DFT results

Q: What does LAK on r2SCAN geometries give for a Ga atom (bonded to 5 O; 2.39 Å from the defect) at interstitial H (charge +1; as a hydroxyl; nearest metals Ga at 2.3 Å, Ga at 2.4 Å, Ga at 2.6 Å, Zn at 2.6 Å and Ga at 3.1 Å) in amorphous Ga-Zn mixed oxide with a molar Ga-to-Zn ratio of 5:1 (remark: such values missed their lab check; a learned potential made the glass)?
A: The quadrupole coupling C_Q of ⁷¹Ga is 7.4 MHz.

Q: What does r2SCAN give for a Ga atom (bonded to 4 O; 3.86 Å from the defect) at an O vacancy (charge +2; the missing O was bonded to 2 Ga and 1 Zn; nearest metals Zn at 2.2 Å, Ga at 2.9 Å, Ga at 3.4 Å, Ga at 3.4 Å and Zn at 3.4 Å) in amorphous Ga-Zn oxide (Ga:Zn = 2:1) (remark: such values missed their lab check; a learned potential made the glass; includes a lasting rearrangement of the glass)?
A: The quadrupole coupling C_Q of ⁷¹Ga is -22.5 MHz and the field-gradient asymmetry η is 0.15.